DFT results

Crystal	Space group	Case	Method	Remark	Result	observed
Ta2SiGe	Pmm2	+1.5% uniaxial strain along [010]	WC	-	average DOS within approximately ±0.2 eV of the Fermi level 0.353 states/eV per atom; average vF 7.150 10⁵ m/s	-
C4NbTa2W	P-6m2	-2% biaxial strain parallel to (0001)	GGA-PBEsol	-	average DOS within approximately ±0.2 eV of the Fermi level 0.623 states/eV per atom; energy difference ΔE with respect to the unstrained lattice 20.45 meV atom⁻¹; average in-plane stress (σxx + σyy)/2 (tensile > 0) -15.10 GPa	-
C4Nb3W3	P4mm	P = 2.5 GPa	SCAN	-	average DOS within approximately ±0.2 eV of the Fermi level 0.367 states/eV per atom	-
Fe6CoPd	Amm2	+0.75% shear strain between [100] and [010]	GGA-PBEsol	-	average DOS within approximately ±0.2 eV of the Fermi level 0.765 states/eV per atom; degree of spin polarisation around EF -53.63 %; largest atomic spin magnetic moment 2.712 Bohr magnetons; energy difference ΔE with respect to the unstrained lattice 0.271 meV atom⁻¹; tangential stress 0.995 GPa	-
Ga2I2OTe	Pmm2	in the unit cell of Cr2OTeI2	r2SCAN+rVV10	-	average DOS within approximately ±0.2 eV of the Fermi level 0.311 states/eV per atom	-
indium suboxide	Pn-3m	-	WC	-	average DOS within approximately ±0.2 eV of the Fermi level 0.509 states/eV per atom	-
CoCu	C2/m	-	GGA-PBE	doubtful: the average over energy may be far from the value at the Fermi level itself, and can even change the other way	average DOS within approximately ±0.2 eV of the Fermi level 0.985 states/eV per atom; average vF 2.609 10⁵ m/s; degree of spin polarisation around EF -65.20 %	-
Ta3NbC4	C2/m	+3% biaxial strain in the (001) plane, other dimensions held	WC	-	average DOS within approximately ±0.2 eV of the Fermi level 0.365 states/eV per atom	-
Ga4InN4Sb	R3m	-	GGA-PBEsol	-	average DOS within approximately ±0.2 eV of the Fermi level 0.109 states/eV per atom	-
corundum-type vanadium sesquioxide	R-3c	-	GGA-PBE	doubtful	average DOS within approximately ±0.2 eV of the Fermi level 0.318 states/eV per atom; degree of spin polarisation around EF 41.36 %; largest atomic spin magnetic moment 1.063 Bohr magnetons	ordered moment 1.2 μB (for V)
A15 V3Si	Pm-3n	-	r²SCAN	-	average DOS within approximately ±0.2 eV of the Fermi level 1.426 states/eV per atom	-
C3GeSi3Sn	Cm	+2.25% biaxial strain parallel to (001)	r2SCAN+D3(BJ)	-	average DOS within approximately ±0.2 eV of the Fermi level 0.032 states/eV per atom	-
VMnAg5	Cm	-	GGA-PBEsol	not the ground state	average DOS within approximately ±0.2 eV of the Fermi level 0.785 states/eV per atom; degree of spin polarisation around EF 48.65 %; largest atomic spin magnetic moment 3.927 Bohr magnetons	-
MnO6Pb2Ti	P4/mmm	-	GGA-PBE	-	average DOS within approximately ±0.2 eV of the Fermi level 0.157 states/eV per atom; largest atomic spin magnetic moment 2.726 Bohr magnetons	-
tungsten	Im-3m	-	GGA-PBEsol	-	average DOS within approximately ±0.2 eV of the Fermi level 0.460 states/eV per atom; average vF 8.228 10⁵ m/s; Hill shear modulus 158.6 GPa; E_VRH 409.1 GPa; C11 547.9 GPa; C12 212.5 GPa	shear modulus 150 GPa (soft), Young's modulus 410 GPa (bcc), C11 513 GPa (single crystal), C12 198 GPa (bcc, single crystal, 298 K)
Ge2PdPt3Si2	Pm	-	GGA-PBE	-	average DOS within approximately ±0.2 eV of the Fermi level 0.254 states/eV per atom	-